We ran r²SCAN on CePmN2 in R-3m and found that its bulk modulus is 136 GPa. When TiLaLiO4 in P4/nmm is calculated with r²SCAN, the bulk modulus is 129 GPa. We ran r²SCAN on SnIrMg in Fddd and found that its average volume per atom is 19.0 Å³ per atom. We ran r²SCAN on WGa2Ba3O9 in P-3m1 and found that its bulk modulus is 149 GPa. We ran the study of doping limits (r²SCAN, against HSE06's band edges) on KLa4P3Te2 in R-3m and found that its p-type Fermi level limit above Ev is 0.47 eV and its CBM energy minus n-type Fermi-level pinning energy is -1.31 eV. We ran r²SCAN on Ta8SbSe in Pmma and found that its E_form is -0.19 eV atom⁻¹. When Bi4TeSe4S in R-3m is calculated with HSE06 with spin-orbit coupling, the calculated E_gap is 0.13 eV. We ran r²SCAN+rVV10 on magnesium aluminum oxide spinel in Fd-3m and found that its bulk modulus is 203 GPa. When it is measured, the bulk modulus is 195 GPa (cubic, polycrystal, 293 K). When MgCa5O6 in P-3m1 (ion: H, by: interstitial, directions: 1) is calculated with r²SCAN (on a learned potential's structures, which DFT didn't relax again where its forces were small, with any size correction from that potential's own relaxations), the lowest energy barrier for long-range migration of interstitial H is 0.3 eV. When Sc5N4(10-14) in R-3m is calculated with r²SCAN+rVV10, the surface energy per unit area is 2.06 J/m². We ran HSE06 on Cd15Ga16GeO16N16 in P1 and found that its calculated E_gap is 1.21 eV. We ran r²SCAN on Bi2Te3O12 in C2/c and found that its shear modulus G is 61 GPa and its elastic modulus is 148 GPa. When SiO2 (silicon dioxide) in Im-3m is calculated with r²SCAN, the E_form is -3.00 eV atom⁻¹. When SiO2 (cristobalite) is measured, the formation enthalpy is -909.5 kJ/mol (298 K). When ordered Sn0.25Ge0.75O2 in Immm is calculated with r²SCAN, the calculated density is 6.42 g/cc, the decomposition energy (negative if stable) is 42 meV atom⁻¹ and the cohesive energy per atom is 4.92 eV atom⁻¹. When Ru2FeTa in Fm-3m is calculated with r²SCAN, the calculated density is 12.54 g/cc, the decomposition energy (negative if stable) is -45 meV atom⁻¹, the cohesive energy per atom is 6.62 eV atom⁻¹ and the total DOS at the Fermi energy is 0.24 per eV per atom. We ran r²SCAN on Zr2InC in Cmcm and found that its magnetic moment per atom is 0.00 μ_B/atom.